{"compound": "single gas-phase pair of neutral Ti and V atoms", "system": "lowest state found, E(AB) − E(A) − E(B)", "method": "scalar-relativistic LDA", "remark": "not checked against measurements", "interaction energy (0.2 Å apart) [eV]": 9560.2, "interaction energy (0.25 Å apart) [eV]": 5958.8, "interaction energy (0.3 Å apart) [eV]": 3857.4, "interaction energy (0.35 Å apart) [eV]": 2578.7, "interaction energy (0.4 Å apart) [eV]": 1790.0, "interaction energy (0.45 Å apart) [eV]": 1290.3}
{"compound": "amorphous HfO₂ film surface with an areal OH density of 6.7/nm²", "system": "(cyclopentadienyl)tris(dimethylamido)hafnium adsorbed on a full inhibitor layer of acetic acid (bound by AcOH + OH* → C2H3O2* + H2O; 6.7 per nm²), cell footprint 1.19 nm², gas pressure set to 10 Pa", "method": "transition-state theory on ωB97M-V//r²SCAN+rVV10", "remark": "not checked against measurements; one patch of a glass that a learned potential made; with estimated vibrations", "log10 of the equilibrium fractional coverage by the intact molecule, ignoring reactions (250 °C)": -5.5}
{"compound": "gas-phase dissociation TiCp(OH)⁺ → Ti(OH) + Cp⁺", "method": "ωB97M-V//ωB97X-D3(BJ)", "remark": "not checked against measurements; unsure, as CCSD(T) disagrees; a ground state's spin is unsure", "dissociation energy at 0 K [eV]": 6.77}
{"compound": "Si(100)-(2×1) surface with every surface dimer terminated by one Cl per atom", "system": "etch step (*Si)SiCl3 + *Si-Cl → *Si-*Si + SiCl4(g) (SiCl4 leaving, with a neighbour's Cl; once the site has reacted with 2 Cl2), in-plane supercell area: 1.18 nm2", "method": "RPBE//r²SCAN+rVV10", "remark": "r2SCAN+rVV10 missed its lab check on desorption; includes the strain of a crowded layer", "reaction energy (to the separated products) [eV]": -2.95}
{"compound": "amorphous InGaZnO4", "system": "O atom (bonded to 1 In, 1 Ga and 2 Zn; 2.94 Å from the defect) at an O vacancy holding one H (charge +1; as H on metal; the missing O was bonded to 1 Ga and 2 Zn; nearest metals Zn at 1.8 Å, Zn at 2.6 Å, Ga at 3.5 Å, Zn at 3.6 Å and Zn at 3.6 Å)", "method": "r²SCAN", "remark": "such values missed their lab check; a learned potential made the glass; includes a lasting rearrangement of the glass", "quadrupole coupling C_Q of ¹⁷O [MHz]": -2.11, "field-gradient asymmetry η": 0.41}
{"compound": "F-substituted 4H-SiC(0001):OH (initially one OH per top-layer Si, 6.1 OH nm⁻² replaced)", "system": "reaction OH(surface) + HF(g) → F(surface) + H2O(g), in-plane supercell area: 0.98 nm2", "method": "HSE06//r²SCAN+rVV10", "remark": "r2SCAN+rVV10 missed its lab check on metals; on the hexagonally stacked one of this polytype's two terraces; the starting surface has a lower form", "mean reaction energy (from zero up to this coverage) [eV]": -0.27, "mean reaction energy (from 3.1 per nm² up to this coverage) [eV]": -0.27}
{"compound": "reaction Rh(C2H4)2(Cp)* → Rh(cyclo[CCHCHCHCH])(C2H4)2* + H* on Rh(111) precovered with 3.8 NH per nm²", "system": "periodic surface cell of 1.57 square nanometres", "method": "rev-vdW-DF2", "remark": "this method missed its lab check on clean surfaces' barriers", "activation barrier from the adsorbed reactant [eV]": 0.58, "energy of the transition state less that on the clean surface, both relative to the gas [eV]": 0.50}
{"compound": "alpha-quartz silicon(IV) oxide", "system": "point defect S_{O}, total spin moment of 1 μB in the +1 charge state and 0 μB in the 0 charge state", "method": "HISS", "mass-weighted displacement ΔQ between the charge states (+1/0) [amu^½ Å]": 1.79, "largest displacement of an atom between the charge states (+1/0) [Å]": 0.11}
{"compound": "B_Ru substitutional defect in the outermost plane of the stepped Ru(101̄5) facet", "method": "rev-vdW-DF2", "height of B above the clean surface's top atoms [Å]": -0.54, "displacement of B from the lattice site [Å]": 0.54, "distance from B to the nearest Ru [Å]": 2.08, "Bader charge of B [e]": -0.17, "largest displacement of a host atom [Å]": 0.08}
{"compound": "substitutional Sc on the Al site with a paired N vacancy at the 180° domain boundary on the (213̄0) plane in wurtzite AlN", "system": "IDB* model, kink interval 2½ cells, step mechanism: kink motion, charge: +1, sites: (0.333, 0.667, 0) and (-0.333, 0.333, 0) in nonpolar parent cell coordinates, wall area per defect: 82 Å²", "method": "r²SCAN+rVV10", "remark": "not checked against measurements", "barrier for the same area of wall without the defect [eV]": 1.025}
{"compound": "Ta at the Σ11 (113)[1-10] symmetric tilt grain boundary in bcc Mo", "system": "substituting for Mo, 1.01 solute atoms per nm²", "method": "LAK + Landauer transport", "remark": "the same calculation in r2SCAN missed its lab check on pure metals' clean boundaries; may not be converged", "specific resistance added to the clean boundary's [fΩ m²]": -0.001, "specific resistance [fΩ m²]": 0.909, "mean electron reflection probability [%]": 51.6, "Landauer conductance per area [×10¹⁵ S/m²]": 0.5683}
{"compound": "gas-phase reaction MoH2Cp2 + SiCl(OSiH3)3 → MoH2CpCl + Si(OSiH3)3(cyclo[CHCHCHCHCH])", "system": "second reactant: a molecular model of a chloride; surface modeled: silica", "method": "PW6B95-D3(BJ)//ωB97X-D3(BJ)", "remark": "not checked against measurements; the saddle lies below the separated products", "activation enthalpy at 298 K (from separated reactants, singlet path) [kJ/mol]": 172.9}